Computed values

Within LDA, CoPtCu (space group P3m1) (+1.6% biaxial strain in the (0001) plane) is found to have a net spin moment of 0.62 μB/atom.

Within LDA, CrN (space group I4/mmm, no. 139) (biaxial ε∥ = +0.5%, (001) plane) is found to have a net spin moment of 0.00 μB/atom.

Cu2SiO4 (space group I41/amd, no. 141) (biaxial ε∥ = +2.4%, (001) plane) was studied in PBE, where its net spin moment equals 0.27 μB/atom.

Co4HfAl3 (space group Im-3m, no. 229) was studied in LDA, where its net spin moment equals 0.00 μB/atom.

Within SCAN, Ni3Au3InSn (space group Pmm2, no. 25) is found to have a net spin moment of 0.17 μB/atom.

Within PBE, Lu3Cr2Ge3 (space group Cmcm, no. 63) is found to have a net spin moment of 0.00 μB/atom.

Within PBE, ScNi5 (space group P6/mmm, no. 191) (under uniaxial strain of -1.6% in the [0001] direction) is found to have a net spin moment of 0.25 μB/atom.

hcp Ni (space group P63/mmc) was studied in PBE, where its net spin moment equals 0.64 μB/atom. When Ni (Fm-3m) is measured, the saturation moment per atom is 0.6 μB (bulk).

Within PBE+U, Ba6Cr5O15 (space group R32) is found to have a net spin moment of 0.46 μB/atom.

Pb2RuNbO6 (space group I4/m, no. 87) was studied in LDA, where its net spin moment equals 0.10 μB/atom.

nickeline (NiAs) (same cell size and shape as MnAs) was studied in PBE, where its net spin moment equals 0.00 μB/atom.

LaTiTaNbO8 (space group P2, no. 3) was studied in r2SCAN, where its net spin moment equals 0.08 μB/atom.

zinc-blende NiO (space group F-43m) was studied in PBEsol, where its net spin moment equals 0.85 μB/atom.

Within PBE, CoCu (space group Pm-3m, no. 221) (at 10 gigapascals) is found to have a net spin moment of 0.72 μB/atom.

Within PBEsol, VMn5Co4 (space group P4/mmm) (remark: doubtful) is found to have a net spin moment of 1.60 μB/atom.

B20 MnSi (biaxial ε∥ = -1%, (001) plane) was studied in PBE, where its net spin moment equals 0.48 μB/atom. Measurements on unstrained MnSi (P213) find a saturation moment per atom of 0.2 μB (magnetization measurement).

Within PBE, Ba2GeVS6 (space group P-3m1) is found to have a net spin moment of 0.10 μB/atom.

VSTe (space group P3m1, no. 156) was studied in r2SCAN+rVV10, where its net spin moment equals 0.43 μB/atom.

Cr2AlAs (space group P21, no. 4) (biaxial ε∥ = +1.5%, (100) plane) was studied in rSCAN, where its net spin moment equals 0.85 μB/atom.

Within LDA, LaFeO3 (space group Pm-3m, no. 221) (same cell size and shape as LaAlO3) is found to have a net spin moment of 0.54 μB/atom. As measured, unstrained LaFeO3 (orthorhombic perovskite, Pnma) has a saturation moment per atom of 0.0088 μB (single crystal, in a saturating field, weak ferromagnetic moment of canted antiferromagnet).

CrTiSiN (space group R3m, no. 160) (+2% biaxial strain parallel to (0001), zero out-of-plane strain) was studied in PBEsol, where its net spin moment equals 0.23 μB/atom.

Within PBEsol, EuPd2Sn2 (space group P4/nmm, no. 129) (biaxial ε∥ = -1.5%, (100) plane) is found to have a net spin moment of 1.38 μB/atom.

Within PBE+U, Ba4V2O7 (space group P21/c, no. 14) is found to have a net spin moment of 0.00 μB/atom.

Within rSCAN, CaHoPd2 (space group Fm-3m, no. 225) (remark: not the ground state) is found to have a net spin moment of 0.93 μB/atom.